Relaxed structures from a DFT study of interstitial W in MgZnSe2 (P-4m2)

They can include metastable forms and reference structures, such as a clean host or a free molecule. Learned potentials proposed many of the starting structures, and made any amorphous part.

A periodic cell (Mg12Se24WZn12, charge -1, net moment 1 μB), relaxed in r2SCAN+rVV10 with forces of up to 0.17 eV/Å left:
49
Lattice="-4.0806 -8.1612 -5.8158 4.0806 -8.1612 5.8158 -8.1612 4.0806 5.8158" pbc="T T T"
Zn -6.304 -6.367 -2.907
Se -2.182 -12.241 -1.638
Se -2.092 -8.267 -1.556
Se -6.087 -4.415 -1.512
Se -6.079 -8.276 -1.427
Se -2.041 -4.397 -1.449
Mg -8.072 -4.079 -0.025
Mg -0.038 -4.046 0.027
Mg -4.093 -3.943 0.008
Mg -4.032 -12.254 0.133
Mg -4.039 -8.188 0.113
Mg -12.08 -3.938 0.105
Se 0.068 -10.287 0.873
Se -8.157 -6.119 1.52
Se -4.087 -6.058 1.523
Se -0.06 -6.132 1.531
Se -8.082 -2.042 1.49
Se -0.04 -1.978 1.502
Se -3.871 -10.212 1.646
Se -4.035 -2.008 1.629
Se -0.002 -14.091 1.658
Zn -5.981 -10.248 2.822
Zn -10.212 -6.155 2.852
Zn -6.108 -6.136 2.907
Zn -2.107 -6.004 2.939
Zn -10.067 -2.215 2.903
W 0.03 -11.551 2.964
Zn -2.008 -2.089 2.998
Zn -6.082 -2.012 2.953
Zn -1.73 -9.858 3.314
Zn 1.634 -9.754 3.43
Se -6.072 -8.232 4.202
Se -6.05 -12.236 4.305
Se -6.07 -4.068 4.27
Se -6.149 0.011 4.34
Se -2.018 -4.057 4.406
Se -2.271 -7.843 4.508
Se 2.167 -7.718 4.55
Mg -8.217 -8.342 5.492
Mg -0.056 -8.382 5.621
Mg -8.17 -3.953 5.676
Mg -4.084 -0.013 5.823
Mg -4.095 -4.153 5.907
Mg -4.302 -7.99 6.041
Se -0.085 -6.264 7.298
Se -4.04 -2.042 7.339
Se -4.291 -6.016 7.624
Zn -6.126 -1.971 8.605
Zn -2.102 -6.125 8.691

A periodic cell (Mg12Se24WZn12, charge +4, net moment 2 μB), relaxed in HSE06:
49
Lattice="-4.0806 -8.1612 -5.8158 4.0806 -8.1612 5.8158 -8.1612 4.0806 5.8158" pbc="T T T"
Zn -2.083 -10.2 -2.883
Zn -2.062 -6.13 -2.654
Zn -6.536 -6.148 -2.635
Se -2.131 -12.243 -1.553
Se -6.126 -8.209 -1.542
Se -2.074 -8.198 -1.493
Se -6.051 -4.079 -1.549
Se -2.032 -4.054 -1.501
Mg -0.251 -12.074 0.023
Mg -8.1 -8.172 0.043
Mg -4.121 -8.154 0.005
Mg -7.974 -4.23 0.029
Mg -4.039 -4.138 0.026
Mg -0.195 -0.21 -0.019
Mg -0.083 -8.134 0.066
Mg -0.033 -4.125 0.05
Se 0.068 -14.308 1.448
Se -8.27 -2.01 1.447
Se -4.069 -10.193 1.515
Se -4.051 -6.155 1.549
Se -0.026 -6.123 1.547
Se -0.001 -2.095 1.547
Se -4.076 -2.05 1.473
Se -0.043 -10.165 1.565
Se -8.167 -6.163 1.59
Zn -6.145 -10.213 2.659
Zn -6.082 -5.717 2.672
Zn -2.074 -10.161 2.925
Zn 1.958 -10.206 2.939
Zn -2.012 -6.089 2.948
Zn 1.979 -6.116 2.915
Zn -2.05 -2.086 2.868
Zn -5.657 -2.042 3.236
Se 1.981 -8.159 4.257
Se -2.031 -8.144 4.287
Se -2.106 -4.063 4.291
Se -6.106 -12.17 4.383
Se -6.184 -8.247 4.379
Se -6.171 -4.069 4.388
Se -6.114 0.007 4.38
W -6.147 -10.204 5.815
Mg -0.008 -8.162 5.795
Mg -3.967 -7.941 5.791
Mg -4.069 -4.067 5.844
Mg -0.077 -4.019 5.763
Se -0.033 -6.082 7.281
Se -4.151 -2.039 7.349
Se -4.136 -6.06 7.408
Zn -2.056 -6.526 8.46

A periodic cell (Mg12Se24WZn12, charge +3, net moment 3 μB), relaxed in HSE06:
49
Lattice="-4.0806 -8.1612 -5.8158 4.0806 -8.1612 5.8158 -8.1612 4.0806 5.8158" pbc="T T T"
Zn -6.014 -6.151 -2.861
Zn -2.087 -6.219 -2.949
Se -6.175 -8.216 -1.571
Se -2.011 -12.249 -1.512
Se -2.021 -8.195 -1.514
Se -5.947 -3.986 -1.451
Se -2.16 -4.001 -1.54
Mg -4.11 -8.239 -0.092
Mg 0.005 -12.287 0.031
Mg -8.153 -4.069 0.044
Mg -0.019 -0.064 0.01
Mg -4.006 -4.444 0.258
Se -4.067 -2.086 1.279
Se -0.01 -14.326 1.502
Se -4.264 -10.232 1.468
Se -8.116 -6.149 1.481
Se 0.001 -6.121 1.46
Se 0.06 -2.081 1.495
Se -8.195 -2.039 1.545
Se 0.024 -10.201 1.642
Se -4.05 -6.416 1.682
Zn -2.31 -10.233 2.733
Zn -1.958 -2.069 2.826
Zn -6.168 -6.184 2.949
Zn -1.94 -6.158 2.893
Zn -10.137 -6.14 2.877
Zn 1.991 -6.057 2.853
Zn -6.164 -2.082 2.868
Zn -6.231 -10.21 2.991
Se -6.093 -4.103 4.249
Se -2.051 -4.104 4.21
Se -6.11 -0.054 4.244
W 0.032 -10.228 4.331
Se -1.848 -8.302 4.34
Se 1.907 -8.276 4.295
Se -6.127 -12.237 4.357
Se -6.113 -8.181 4.361
Mg -0.016 -4.064 5.725
Mg -4.039 -8.245 5.794
Mg -8.124 -4.063 5.778
Mg -4.06 -4.037 5.755
Mg -4.105 -0.054 5.827
Mg -8.144 0.015 5.768
Mg 0.052 -7.879 6.107
Se -3.864 -6.131 7.21
Se -4.123 -2.087 7.369
Se 0.068 -5.886 7.506
Zn -5.798 -6.121 8.521
Zn -1.99 -6.106 8.834

A periodic cell (Mg12Se24WZn12, charge +2, net moment 2 μB), relaxed in HSE06:
49
Lattice="-4.0806 -8.1612 -5.8158 4.0806 -8.1612 5.8158 -8.1612 4.0806 5.8158" pbc="T T T"
Zn -6.156 -6.229 -2.923
Zn -2.024 -5.882 -2.847
Zn -2.047 -10.51 -2.7
Se -5.912 -4.114 -1.698
Se -2.091 -8.281 -1.577
Se -2 -3.972 -1.493
Se -2.092 -12.468 -1.42
Se -6.179 -8.153 -1.446
Mg -7.836 -4.078 -0.18
Mg 0.004 -12.302 0.008
Mg -4.142 -8.195 0.038
Mg -4.048 -4.081 0.025
Mg -8.22 -8.147 0.079
Se -0.053 -10.21 1.419
Se -0.009 -14.447 1.453
Se -4.126 -6.128 1.506
Se -0.093 -6.09 1.464
Se -8.139 -2.154 1.463
Se -4.061 -2.026 1.511
Se 0.105 -1.881 1.55
Se -4.132 -10.224 1.575
Se -8.274 -5.971 1.555
W -10.206 -4.007 1.596
Zn 1.958 -6.189 2.797
Zn -2.039 -10.153 2.862
Zn -2.096 -6.117 2.916
Zn -6.121 -6.049 2.935
Zn -6.061 -2.092 2.93
Zn -2.061 -1.976 2.946
Zn -6.128 -10.159 3.015
Se 1.791 -8.206 4.167
Se -2.119 -8.161 4.29
Se -6.152 -8.098 4.311
Se -6.089 -4.066 4.341
Se -2.034 -4.053 4.255
Se -6.118 -0.045 4.315
Se -6.106 -12.22 4.577
Mg 3.774 -8.18 5.592
Mg -4.123 -8.138 5.837
Mg -0.128 -8.133 5.845
Mg -8.162 -4.056 5.769
Mg -4.026 -4.058 5.842
Mg -8.107 0.066 5.846
Mg -0.084 -4.092 5.873
Se -4.044 -6.101 7.384
Se -0.058 -6.115 7.401
Se -4.069 -2.039 7.409
Zn -6.179 -6.118 8.587
Zn -2.05 -6.138 8.843

A periodic cell (Mg12Se24WZn12, charge +1, net moment 1 μB), relaxed in HSE06:
49
Lattice="-4.0806 -8.1612 -5.8158 4.0806 -8.1612 5.8158 -8.1612 4.0806 5.8158" pbc="T T T"
Zn -6.118 -6.236 -2.962
Zn -2.025 -10.356 -2.771
Zn -2.06 -5.989 -2.792
Se -5.925 -4.117 -1.705
Se -2.075 -12.347 -1.479
Se -6.17 -8.161 -1.465
Se -2.106 -8.206 -1.464
Se -2.012 -3.998 -1.511
Mg -7.843 -4.095 -0.162
Mg -0.004 -12.329 0.006
Mg -4.054 -4.08 0.015
Mg -4.153 -8.179 0.067
Mg -8.207 -8.142 0.068
Se -0.004 -14.473 1.427
Se -0.045 -10.228 1.429
Se -4.115 -6.109 1.535
Se -0.07 -6.081 1.475
Se -8.174 -5.982 1.492
Se -8.175 -2.184 1.462
Se -4.084 -2.031 1.515
Se 0.021 -1.896 1.486
Se -4.15 -10.221 1.592
W -10.211 -4.079 1.601
Zn -2.041 -10.156 2.864
Zn -6.128 -6.051 2.939
Zn -2.075 -6.103 2.925
Zn -6.122 -2.105 2.894
Zn -2.05 -1.977 2.912
Zn -6.134 -10.198 3.061
Se 1.794 -8.18 4.141
Se -2.117 -8.154 4.297
Se -6.141 -8.108 4.322
Se -2.041 -4.042 4.275
Se -6.116 -0.053 4.306
Se -6.099 -4.062 4.352
Se -6.114 -12.238 4.599
Mg 3.763 -8.205 5.607
Mg -0.109 -8.136 5.842
Mg -8.172 -4.06 5.795
Mg -8.123 0.069 5.829
Mg -4.123 -8.179 5.864
Mg -4.036 -4.065 5.855
Mg -0.052 -4.072 5.854
Se -4.032 -6.117 7.384
Se -0.054 -6.107 7.388
Se -4.052 -2.035 7.407
Zn -6.172 -6.131 8.596
Zn -6.183 -2.049 8.626
Zn -2.037 -6.118 8.866

A periodic cell (Mg12Se24WZn12), relaxed in HSE06:
49
Lattice="-4.0806 -8.1612 -5.8158 4.0806 -8.1612 5.8158 -8.1612 4.0806 5.8158" pbc="T T T"
Zn -6.104 -6.228 -2.974
Zn -2.02 -10.308 -2.795
Zn -2.048 -6.042 -2.802
Se -5.963 -4.114 -1.689
Se -2.05 -12.315 -1.5
Se -6.154 -8.164 -1.478
Se -2.018 -4.023 -1.531
Se -2.08 -8.188 -1.428
Mg -7.91 -4.079 -0.149
Mg -4.126 -8.17 0.047
Mg -4.062 -4.083 -0.001
Mg -8.182 -8.101 0.06
Se -0.024 -14.464 1.418
Se -0.017 -10.237 1.422
Se -4.088 -6.107 1.537
Se -0.033 -6.068 1.471
Se -8.111 -5.977 1.488
Se -8.128 -2.17 1.47
Se -4.07 -2.037 1.508
Se -0.002 -1.915 1.463
Se -4.127 -10.219 1.569
W -10.197 -4.09 1.581
Zn -2.019 -10.174 2.851
Zn -6.115 -6.055 2.936
Zn -2.043 -6.099 2.91
Zn -6.112 -2.093 2.886
Zn -2.021 -1.98 2.888
Zn -6.12 -10.21 3.036
Se 1.868 -8.178 4.136
Se -2.072 -8.158 4.275
Se -6.11 -8.126 4.318
Se -2.026 -4.046 4.275
Se -6.101 -0.034 4.306
Se -6.082 -4.059 4.353
Se -6.102 -12.244 4.512
Mg 3.855 -8.204 5.621
Mg -8.147 -8.267 5.814
Mg -4.079 -8.215 5.849
Mg -0.051 -8.153 5.817
Mg -8.161 -4.056 5.796
Mg -4.024 -4.065 5.849
Mg -0.022 -4.078 5.838
Mg -8.133 0.083 5.809
Se -4.023 -6.133 7.353
Se -0.04 -6.122 7.357
Se -4.037 -2.018 7.378
Zn -6.147 -6.143 8.6
Zn -6.152 -2.034 8.632
Zn -2.028 -6.111 8.838

A periodic cell (Mg12Se24WZn12, charge -1, net moment 1 μB), relaxed in HSE06:
49
Lattice="-4.0806 -8.1612 -5.8158 4.0806 -8.1612 5.8158 -8.1612 4.0806 5.8158" pbc="T T T"
W -3.217 -8.198 -2.982
Zn -6.274 -5.918 -2.935
Se -5.928 -8.168 -1.717
Se -1.95 -12.227 -1.597
Se -2.01 -4.112 -1.577
Se -6.338 -4.071 -1.418
Se -2.099 -8.214 -0.866
Mg -4.164 -4.116 -0.169
Mg -4.015 -12.181 -0.098
Mg -7.982 -8.209 -0.142
Mg -4.294 -8.128 0.268
Mg -9.286 -4.092 0.938
Se -7.823 -6.21 1.338
Se -0.263 -14.386 1.418
Se -4.117 -2.067 1.4
Se -0.203 -1.99 1.374
Se -7.932 -1.94 1.369
Se 0.008 -10.321 1.516
Se 0.09 -6.017 1.467
Se -4.11 -10.268 1.565
Se -4.036 -5.994 1.569
Zn -9.84 -6.141 2.766
Zn -1.947 -6.098 2.832
Zn -2.143 -2.135 2.791
Zn -9.942 -2.032 2.788
Zn -6.113 -10.271 2.942
Zn -2.035 -10.327 2.945
Zn -6.061 -2.014 2.874
Zn -6.034 -6.105 2.96
Se 1.977 -8.162 4.135
Se -1.968 -8.152 4.161
Se -6.103 -12.283 4.29
Se -6.067 -8.187 4.288
Se -2.017 -4.08 4.264
Se -6.107 -4.044 4.304
Se -6.01 0.028 4.256
Mg 0.017 -8.151 5.75
Mg -3.968 -8.107 5.703
Mg -8.099 0.056 5.704
Mg -8.107 -8.25 5.783
Mg -4.04 -4.083 5.795
Mg -7.986 -4.106 5.992
Se -0.08 -6.087 7.219
Se -4.087 -6.122 7.286
Se -4.013 -2.029 7.273
Zn -6.116 -6.183 8.687
Zn -2.051 -6.091 8.667
Zn -6.047 -1.999 8.668
Mg -4.157 -4.089 11.447

A periodic cell (Mg12Se24WZn12, charge +5, net moment 1 μB), relaxed in HSE06:
49
Lattice="-4.0806 -8.1612 -5.8158 4.0806 -8.1612 5.8158 -8.1612 4.0806 5.8158" pbc="T T T"
Zn -2.081 -10.213 -2.896
Zn -6.59 -6.161 -2.605
Zn -2.05 -6.133 -2.581
Se -2.148 -12.243 -1.553
Se -6.124 -8.221 -1.553
Se -6.032 -4.09 -1.561
Se -2.079 -8.216 -1.499
Se -2.023 -4.043 -1.51
Mg -0.303 -12.048 0.039
Mg -8.092 -8.175 0.037
Mg -4.132 -8.146 0.001
Mg -7.926 -4.256 0.032
Mg -4.028 -4.149 0.031
Mg -0.229 -0.259 -0.026
Mg -0.09 -8.127 0.072
Mg -0.026 -4.137 0.053
Se 0.106 -14.323 1.424
Se -8.292 -1.988 1.409
Se -4.05 -10.19 1.517
Se -4.083 -2.054 1.462
Se -0.041 -10.157 1.571
Se -8.161 -6.17 1.595
Se -4.05 -6.162 1.554
Se -0.033 -6.125 1.551
Se 0.002 -2.111 1.55
Zn -6.142 -10.201 2.583
Zn -6.075 -5.66 2.641
Zn -2.064 -10.165 2.94
Zn 1.958 -10.197 2.931
Zn -2.013 -6.081 2.949
Zn 1.957 -6.113 2.926
Zn -2.058 -2.095 2.858
Zn -5.598 -2.054 3.272
Se 1.973 -8.156 4.252
Se -2.025 -8.145 4.282
Se -2.123 -4.06 4.286
Se -6.099 -12.121 4.417
Se -6.199 -8.281 4.414
Se -6.178 -4.071 4.398
Se -6.111 -0.003 4.383
W -6.141 -10.199 5.826
Mg -0.01 -8.163 5.796
Mg -3.943 -7.865 5.769
Mg -4.07 -4.055 5.849
Mg -0.101 -4.013 5.754
Se -0.032 -6.075 7.272
Se -4.125 -6.038 7.428
Se -4.168 -2.029 7.365
Zn -2.042 -6.599 8.42

A periodic cell (Mg12Se24WZn12, charge -2, net moment 2 μB), relaxed in HSE06:
49
Lattice="-4.0806 -8.1612 -5.8158 4.0806 -8.1612 5.8158 -8.1612 4.0806 5.8158" pbc="T T T"
W -3.34 -8.189 -3.108
Zn -6.322 -5.897 -2.925
Se -5.967 -8.159 -1.724
Se -1.942 -12.221 -1.578
Se -2.011 -4.116 -1.549
Se -6.348 -4.046 -1.408
Se -1.96 -8.232 -0.978
Mg -4.166 -4.126 -0.167
Mg -4.006 -12.179 -0.097
Mg -7.966 -8.166 -0.101
Mg -4.141 -8.129 0.1
Mg -9.341 -4.087 0.952
Se -0.314 -2.027 1.315
Se -0.391 -14.339 1.369
Se -7.848 -6.191 1.403
Se -4.147 -2.073 1.401
Se -7.964 -1.941 1.439
Se 0.041 -10.296 1.546
Se -4.081 -10.224 1.519
Se -4.013 -6.04 1.531
Se 0.132 -6.047 1.498
Zn -9.949 -6.104 2.816
Zn -1.936 -6.113 2.813
Zn -10.043 -2.064 2.846
Zn -2.173 -2.136 2.804
Zn -6.079 -10.252 2.911
Zn -2.026 -10.319 2.929
Zn -6.004 -6.122 2.942
Zn -6.07 -2.012 2.894
Se -6.063 -12.274 4.238
Se -1.959 -8.154 4.176
Se 2.032 -8.162 4.167
Se -6.053 -8.194 4.302
Se -6.05 -4.059 4.308
Se -2.009 -4.096 4.263
Se -6.006 0.031 4.287
Mg -3.957 -8.148 5.731
Mg -8.108 0.016 5.729
Mg -8.11 -8.214 5.803
Mg 0.048 -8.16 5.751
Mg -4.012 -4.086 5.815
Mg -7.967 -4.11 5.966
Se -0.121 -6.093 7.209
Se -4.102 -6.136 7.288
Se -4.004 -2.02 7.276
Zn -6.103 -6.184 8.734
Zn -2.074 -6.105 8.67
Zn -6.02 -1.998 8.711
Mg -4.074 -4.077 11.475

A periodic cell (Mg12Se24WZn12, charge -1, net moment 3 μB), relaxed in HSE06:
49
Lattice="-4.0806 -8.1612 -5.8158 4.0806 -8.1612 5.8158 -8.1612 4.0806 5.8158" pbc="T T T"
W -3.341 -8.172 -3.122
Zn -6.295 -5.944 -2.922
Se -5.932 -8.163 -1.692
Se -1.972 -12.195 -1.607
Se -2.019 -4.141 -1.576
Se -6.339 -4.082 -1.418
Se -1.977 -8.3 -1
Mg -4.164 -4.124 -0.163
Mg -4.013 -12.177 -0.082
Mg -7.955 -8.197 -0.083
Mg -4.136 -8.149 0.179
Mg -9.18 -4.092 0.93
Se -0.364 -14.373 1.315
Se -0.275 -1.99 1.272
Se -7.813 -6.213 1.42
Se -4.115 -2.07 1.401
Se -7.911 -1.933 1.444
Se -0.002 -10.306 1.53
Se -4.001 -6.03 1.536
Se 0.095 -6.026 1.467
Se -4.1 -10.251 1.565
Zn -9.893 -6.095 2.785
Zn -1.936 -6.098 2.835
Zn -9.969 -2.072 2.816
Zn -2.141 -2.107 2.796
Zn -6.018 -2.022 2.917
Zn -2.039 -10.323 2.956
Zn -6.08 -10.249 2.974
Zn -5.967 -6.116 2.971
Se 1.867 -8.157 4.068
Se -2 -8.147 4.179
Se -6.136 -12.268 4.345
Se -6.055 -8.18 4.327
Se -6.049 -4.058 4.327
Se -1.997 -4.068 4.253
Se -5.979 0.024 4.299
Mg -8.105 0.013 5.691
Mg -8.135 -8.193 5.769
Mg -3.969 -8.114 5.756
Mg -0.022 -8.144 5.77
Mg -3.996 -4.082 5.82
Mg -7.975 -4.106 5.974
Se -0.112 -6.08 7.242
Se -4.073 -6.115 7.327
Se -3.986 -2.033 7.311
Zn -6.128 -6.216 8.68
Zn -2.049 -6.094 8.725
Zn -6.05 -1.962 8.655
Mg -4.289 -4.083 11.328

A periodic cell (Mg12Se24WZn12, charge +5, net moment 1 μB), relaxed in DD-RSH-CAM with forces of up to 0.19 eV/Å left:
49
Lattice="-4.0806 -8.1612 -5.8158 4.0806 -8.1612 5.8158 -8.1612 4.0806 5.8158" pbc="T T T"
Zn -2.081 -10.215 -2.894
Zn -6.579 -6.161 -2.611
Zn -2.05 -6.133 -2.575
Se -2.149 -12.246 -1.54
Se -6.125 -8.221 -1.539
Se -2.078 -8.22 -1.484
Se -6.03 -4.09 -1.546
Se -2.022 -4.04 -1.494
Mg -0.305 -12.046 0.039
Mg -8.094 -8.175 0.037
Mg -4.131 -8.148 0
Mg -7.924 -4.257 0.032
Mg -4.027 -4.147 0.032
Mg -0.23 -0.262 -0.026
Mg -0.09 -8.128 0.072
Mg -0.024 -4.136 0.052
Se 0.104 -14.323 1.414
Se -8.29 -1.988 1.4
Se -4.046 -10.191 1.502
Se -4.05 -6.163 1.539
Se -0.035 -6.125 1.535
Se -4.091 -2.054 1.451
Se 0.003 -2.112 1.537
Se -0.039 -10.157 1.557
Se -8.163 -6.17 1.58
Zn -6.141 -10.201 2.578
Zn -6.076 -5.668 2.645
Zn -2.062 -10.165 2.939
Zn 1.958 -10.195 2.933
Zn -2.014 -6.082 2.949
Zn 1.955 -6.113 2.922
Zn -2.059 -2.094 2.857
Zn -5.607 -2.054 3.272
Se 1.972 -8.153 4.266
Se -2.025 -8.146 4.297
Se -2.125 -4.059 4.3
Se -6.098 -12.123 4.426
Se -6.199 -8.278 4.422
Se -6.179 -4.077 4.412
Se -6.11 0.005 4.394
W -6.141 -10.199 5.826
Mg -0.009 -8.162 5.798
Mg -3.943 -7.862 5.769
Mg -4.073 -4.057 5.849
Mg -0.101 -4.014 5.754
Se -0.025 -6.074 7.258
Se -4.17 -2.03 7.349
Se -4.127 -6.037 7.417
Zn -2.039 -6.588 8.423

A periodic cell (Mg12Se24WZn12, charge +4, net moment 2 μB), relaxed in DD-RSH-CAM:
49
Lattice="-4.0806 -8.1612 -5.8158 4.0806 -8.1612 5.8158 -8.1612 4.0806 5.8158" pbc="T T T"
Zn -2.082 -10.202 -2.883
Zn -6.517 -6.15 -2.648
Zn -2.061 -6.13 -2.64
Se -2.133 -12.246 -1.54
Se -6.125 -8.212 -1.526
Se -2.073 -8.204 -1.475
Se -6.047 -4.079 -1.533
Se -2.029 -4.048 -1.482
Mg -0.257 -12.069 0.023
Mg -8.103 -8.172 0.041
Mg -4.119 -8.157 0.004
Mg -7.968 -4.233 0.029
Mg -4.037 -4.135 0.028
Mg -0.029 -4.123 0.05
Mg -0.201 -0.215 -0.017
Mg -0.081 -8.135 0.066
Se 0.065 -14.308 1.435
Se -8.266 -2.008 1.432
Se -4.063 -10.196 1.497
Se -4.05 -6.156 1.53
Se -0.028 -6.123 1.528
Se -0.001 -2.097 1.535
Se -4.087 -2.049 1.462
Se -0.042 -10.164 1.552
Se -8.168 -6.165 1.574
Zn -6.145 -10.212 2.645
Zn -6.081 -5.737 2.684
Zn -2.073 -10.161 2.926
Zn 1.958 -10.204 2.939
Zn -2.014 -6.088 2.945
Zn 1.977 -6.116 2.91
Zn -2.053 -2.086 2.868
Zn -5.675 -2.041 3.237
Se 1.979 -8.156 4.271
Se -2.029 -8.143 4.303
Se -2.11 -4.063 4.306
Se -6.107 -12.169 4.398
Se -6.185 -8.246 4.392
Se -6.174 -4.079 4.403
Se -6.114 0.02 4.394
W -6.146 -10.203 5.817
Mg -0.007 -8.162 5.798
Mg -3.965 -7.933 5.789
Mg -4.074 -4.07 5.842
Mg -0.078 -4.022 5.763
Se -0.022 -6.081 7.264
Se -4.156 -2.04 7.328
Se -4.137 -6.058 7.395
Zn -2.051 -6.505 8.466

A periodic cell (Mg12Se24WZn12, charge +3, net moment 3 μB), relaxed in DD-RSH-CAM:
49
Lattice="-4.0806 -8.1612 -5.8158 4.0806 -8.1612 5.8158 -8.1612 4.0806 5.8158" pbc="T T T"
Zn -2.086 -6.214 -2.947
Zn -6.012 -6.142 -2.857
Se -6.177 -8.211 -1.559
Se -2.008 -12.249 -1.496
Se -2.019 -8.194 -1.498
Se -2.159 -3.994 -1.529
Se -5.948 -3.976 -1.438
Mg -4.113 -8.238 -0.097
Mg 0.004 -12.282 0.04
Mg -8.154 -4.068 0.043
Mg -0.018 -0.064 0.01
Mg -4.006 -4.444 0.259
Se -4.066 -2.085 1.274
Se -4.282 -10.231 1.441
Se -0.001 -6.12 1.444
Se -0.01 -14.327 1.487
Se -8.114 -6.148 1.462
Se 0.059 -2.081 1.481
Se -8.192 -2.039 1.532
Se 0.023 -10.202 1.652
Se -4.051 -6.418 1.668
Zn -2.328 -10.234 2.719
Zn -1.957 -2.068 2.831
Zn -1.939 -6.168 2.896
Zn -10.136 -6.14 2.877
Zn 1.987 -6.063 2.858
Zn -6.163 -2.084 2.873
Zn -6.238 -10.206 2.989
Zn -6.169 -6.185 2.95
Se -2.05 -4.108 4.219
W 0.034 -10.229 4.345
Se 1.909 -8.286 4.306
Se -6.096 -4.107 4.27
Se -6.112 -0.053 4.258
Se -6.127 -12.234 4.37
Se -1.847 -8.313 4.351
Se -6.115 -8.179 4.38
Mg -0.018 -4.064 5.72
Mg -4.036 -8.249 5.79
Mg -8.125 -4.069 5.787
Mg -4.056 -4.036 5.751
Mg -4.106 -0.054 5.827
Mg -8.144 0.014 5.768
Mg 0.052 -7.877 6.107
Se -3.845 -6.133 7.18
Se -4.129 -2.088 7.352
Se 0.072 -5.882 7.49
Zn -5.78 -6.122 8.505
Zn -1.987 -6.104 8.832

A periodic cell (Mg12Se24WZn12, charge +2, net moment 2 μB), relaxed in DD-RSH-CAM:
49
Lattice="-4.0806 -8.1612 -5.8158 4.0806 -8.1612 5.8158 -8.1612 4.0806 5.8158" pbc="T T T"
Zn -6.146 -6.228 -2.925
Zn -2.023 -5.883 -2.831
Zn -2.047 -10.517 -2.688
Se -5.912 -4.111 -1.68
Se -2.089 -8.262 -1.587
Se -1.999 -3.963 -1.469
Se -2.092 -12.478 -1.393
Se -6.177 -8.151 -1.433
Mg -7.84 -4.079 -0.177
Mg 0.007 -12.303 0.012
Mg -4.134 -8.192 0.028
Mg -4.047 -4.077 0.031
Mg -8.217 -8.149 0.077
Se -0.055 -10.207 1.401
Se -0.097 -6.093 1.448
Se 0.015 -14.441 1.451
Se -4.128 -6.13 1.49
Se -8.282 -5.979 1.54
Se -8.159 -2.15 1.458
Se -4.066 -2.024 1.503
Se 0.111 -1.887 1.538
Se -4.129 -10.22 1.553
W -10.204 -4.021 1.567
Zn 1.954 -6.189 2.798
Zn -2.039 -10.152 2.861
Zn -6.126 -6.051 2.933
Zn -2.099 -6.118 2.917
Zn -6.07 -2.088 2.932
Zn -2.057 -1.976 2.945
Zn -6.126 -10.16 3.009
Se 1.793 -8.204 4.186
Se -2.121 -8.162 4.307
Se -6.153 -8.101 4.324
Se -2.034 -4.053 4.27
Se -6.119 -0.041 4.33
Se -6.089 -4.066 4.354
Se -6.106 -12.222 4.579
Mg 3.778 -8.178 5.597
Mg -4.125 -8.138 5.838
Mg -0.129 -8.135 5.846
Mg -8.167 -4.055 5.76
Mg -4.028 -4.057 5.841
Mg -8.105 0.065 5.85
Mg -0.087 -4.096 5.877
Se -4.046 -6.101 7.368
Se -0.052 -6.119 7.389
Se -4.07 -2.038 7.395
Zn -6.182 -6.116 8.589
Zn -2.049 -6.138 8.838

A periodic cell (Mg12Se24WZn12, charge +1, net moment 1 μB), relaxed in DD-RSH-CAM:
49
Lattice="-4.0806 -8.1612 -5.8158 4.0806 -8.1612 5.8158 -8.1612 4.0806 5.8158" pbc="T T T"
Zn -6.109 -6.232 -2.957
Zn -2.028 -10.361 -2.765
Zn -2.055 -5.987 -2.788
Se -5.934 -4.114 -1.68
Se -2.081 -12.352 -1.459
Se -2.102 -8.194 -1.475
Se -2.012 -3.993 -1.495
Se -6.167 -8.158 -1.449
Mg -7.856 -4.096 -0.15
Mg -0.004 -12.32 0.006
Mg -4.054 -4.077 0.017
Mg -8.203 -8.154 0.063
Mg -4.146 -8.179 0.057
Se 0.018 -14.449 1.43
Se -0.045 -10.222 1.413
Se -4.116 -6.112 1.514
Se -0.079 -6.084 1.464
Se -8.19 -6.005 1.482
Se -8.189 -2.163 1.457
Se -4.088 -2.03 1.502
Se 0.032 -1.917 1.484
Se -4.139 -10.221 1.57
W -10.21 -4.084 1.575
Zn 1.971 -6.131 2.815
Zn -2.038 -10.158 2.866
Zn -6.134 -6.055 2.934
Zn -2.083 -6.107 2.928
Zn -6.126 -2.103 2.901
Zn -2.05 -1.979 2.915
Zn -6.132 -10.195 3.048
Se 1.809 -8.176 4.17
Se -2.116 -8.161 4.313
Se -6.144 -8.109 4.334
Se -2.037 -4.045 4.286
Se -6.118 -0.052 4.32
Se -6.099 -4.067 4.367
Se -6.115 -12.238 4.586
Mg 3.777 -8.2 5.625
Mg -0.109 -8.138 5.841
Mg -8.175 -4.057 5.789
Mg -4.037 -4.065 5.849
Mg -8.123 0.06 5.831
Mg -4.124 -8.169 5.859
Mg -0.056 -4.078 5.858
Se -4.038 -6.111 7.371
Se -0.043 -6.111 7.373
Se -4.06 -2.041 7.395
Zn -6.175 -6.124 8.603
Zn -2.035 -6.12 8.855
